## defect chalcopyrite CdAl2S4 (space group I-4)
r2SCAN results
mean onsite force constant of the cadmium atoms: 95 N/m
mean onsite force constant of the aluminum atoms: 210 N/m
mean onsite force constant of the sulfur atoms: 155 N/m

## trigonal Ba3CaIr2O9 (space group P-3m1)
r2SCAN results
mean onsite force constant of the barium atoms: 85 N/m
mean onsite force constant of the calcium atoms: 178 N/m
mean onsite force constant of the iridium atoms: 633 N/m
mean onsite force constant of the oxygen atoms: 172 N/m

## triclinic Al2As2Cs2O9 (space group P-1)
r2SCAN results
mean onsite force constant of the cesium atoms: 28 N/m
mean onsite force constant of the aluminum atoms: 460 N/m
mean onsite force constant of the arsenic atoms: 826 N/m
mean onsite force constant of the oxygen atoms: 295 N/m

## rhombohedral Al4CdSSb4 (space group R3m)
r²SCAN+rVV10 results
mean onsite force constant of the cadmium atoms: 71 N/m
mean onsite force constant of the aluminum atoms: 144 N/m
mean onsite force constant of the antimony atoms: 151 N/m
mean onsite force constant of the sulfur atoms: 114 N/m

## monoclinic O2Sr (space group C2/c)
r2SCAN results
mean onsite force constant of the strontium atoms: 131 N/m
mean onsite force constant of the oxygen atoms: 177 N/m

## tetragonal Cu2MgS4Si (space group I-42m)
r2SCAN results
mean onsite force constant of the copper atoms: 64 N/m
mean onsite force constant of the magnesium atoms: 102 N/m
mean onsite force constant of the silicon atoms: 286 N/m
mean onsite force constant of the sulfur atoms: 171 N/m

## trigonal F6GePd (space group P-31c)
r2SCAN results
mean onsite force constant of the palladium atoms: 201 N/m
mean onsite force constant of the germanium atoms: 565 N/m
mean onsite force constant of the fluorine atoms: 159 N/m

## CsK2Ag3Bi2 (space group R-3m)
r²SCAN+rVV10 results
mean onsite force constant of the cesium atoms: 23 N/m
mean onsite force constant of the potassium atoms: 25 N/m
mean onsite force constant of the silver atoms: 55 N/m
mean onsite force constant of the bismuth atoms: 90 N/m

## tetragonal Na4O5U (space group I4/m)
r2SCAN results
mean onsite force constant of the sodium atoms: 68 N/m
mean onsite force constant of the uranium atoms: 661 N/m
mean onsite force constant of the oxygen atoms: 152 N/m

## β-AlCaF5
r2SCAN results
mean onsite force constant of the calcium atoms: 157 N/m
mean onsite force constant of the aluminum atoms: 394 N/m
mean onsite force constant of the fluorine atoms: 144 N/m

## rhombohedral GaInO6Zn3 (space group R3m)
r2SCAN results
mean onsite force constant of the zinc atoms: 170 N/m
mean onsite force constant of the indium atoms: 268 N/m
mean onsite force constant of the gallium atoms: 319 N/m
mean onsite force constant of the oxygen atoms: 208 N/m

## SiO2 (space group P21/c)
r2SCAN results
mean onsite force constant of the silicon atoms: 796 N/m
mean onsite force constant of the oxygen atoms: 421 N/m

## monoclinic Na5O5Ta (space group C2/c)
r2SCAN results
mean onsite force constant of the sodium atoms: 69 N/m
mean onsite force constant of the tantalum atoms: 642 N/m
mean onsite force constant of the oxygen atoms: 190 N/m

## half-Heusler PbPdZr
r2SCAN results
mean onsite force constant of the zirconium atoms: 141 N/m
mean onsite force constant of the palladium atoms: 146 N/m
mean onsite force constant of the lead atoms: 145 N/m

## Ca2Sb2O7 (space group Fd-3m)
r2SCAN results
mean onsite force constant of the calcium atoms: 127 N/m
mean onsite force constant of the antimony atoms: 593 N/m
mean onsite force constant of the oxygen atoms: 228 N/m

## CaZn(TeO3)2 (space group C2/c)
r²SCAN+rVV10 results
mean onsite force constant of the calcium atoms: 124 N/m
mean onsite force constant of the zinc atoms: 200 N/m
mean onsite force constant of the tellurium atoms: 521 N/m
mean onsite force constant of the oxygen atoms: 218 N/m

## monoclinic F2O9Pb2Ti4 (space group C2/m)
r2SCAN results
mean onsite force constant of the lead atoms: 83 N/m
mean onsite force constant of the titanium atoms: 352 N/m
mean onsite force constant of the oxygen atoms: 201 N/m
mean onsite force constant of the fluorine atoms: 68 N/m

## O1-NiO2
r²SCAN+U+rVV10 results
mean onsite force constant of the nickel atoms: 611 N/m
mean onsite force constant of the oxygen atoms: 285 N/m

## triclinic HfNa2O7Si2 (space group P-1)
r2SCAN results
mean onsite force constant of the sodium atoms: 44 N/m
mean onsite force constant of the hafnium atoms: 411 N/m
mean onsite force constant of the silicon atoms: 748 N/m
mean onsite force constant of the oxygen atoms: 310 N/m

## monoclinic FO2RbS (space group P21/m)
r2SCAN results
mean onsite force constant of the rubidium atoms: 33 N/m
mean onsite force constant of the sulfur atoms: 748 N/m
mean onsite force constant of the oxygen atoms: 337 N/m
mean onsite force constant of the fluorine atoms: 79 N/m

## monoclinic C9H7NO4Zn (space group C2/c)
r²SCAN+rVV10 results
mean onsite force constant of the nitrogen atoms: 637 N/m
mean onsite force constant of the hydrogen atoms: 227 N/m
mean onsite force constant of the zinc atoms: 156 N/m
mean onsite force constant of the carbon atoms: 806 N/m
mean onsite force constant of the oxygen atoms: 419 N/m

## monoclinic Ga2MoO6V (space group C2/c)
r²SCAN+U results
mean onsite force constant of the gallium atoms: 372 N/m
mean onsite force constant of the vanadium atoms: 290 N/m
mean onsite force constant of the molybdenum atoms: 358 N/m
mean onsite force constant of the oxygen atoms: 245 N/m

## hexagonal IrMg4PdSi2 (space group P-6m2)
r2SCAN results
mean onsite force constant of the magnesium atoms: 94 N/m
mean onsite force constant of the iridium atoms: 189 N/m
mean onsite force constant of the palladium atoms: 128 N/m
mean onsite force constant of the silicon atoms: 145 N/m

## monoclinic ErFO3Se (space group P21/c)
r2SCAN results
mean onsite force constant of the erbium atoms: 236 N/m
mean onsite force constant of the selenium atoms: 548 N/m
mean onsite force constant of the oxygen atoms: 229 N/m
mean onsite force constant of the fluorine atoms: 121 N/m